{"formula": "amorphous In-Ga-Zn oxide (In:Ga:Zn = 2:1:1)", "case": "O atom (bonded to 2 In and 1 Ga; to 3 In and 1 Ga without the defect; 2.69 Å from the defect) at an O vacancy (charge +2; the missing O was bonded to 2 In and 2 Ga; nearest metals In at 2.2 Å, In at 2.5 Å, Ga at 2.5 Å, Ga at 2.6 Å and In at 3.0 Å)", "xc": "r2SCAN", "remark": "not checked against measurements; a learned potential made the glass; includes a lasting rearrangement of the glass; without the cell's charged background, about 0.2 eV higher per unit of positive charge; with the core hole its sign may differ", "initial-state O 1s binding energy relative to the average for oxygen in the defect-free film [eV]": 0.15, "initial-state O 1s core-level shift (CLS) from the same atom's binding energy in the pristine structure [eV]": 0.10}
{"formula": "Si(111), each top Si atom capped by one H, after adsorption of 2.6 HF nm⁻²", "case": "removal of one surface atom as SiF3(g), surface area of 1.15 nm² per cell", "xc": "RPBE//r²SCAN+rVV10", "remark": "not checked against measurements; a rebuilt layer, which a real surface needn't reach; an upper bound", "E_rem, lowest value among the sites found, any ligands sourced from the surface [eV]": 2.56}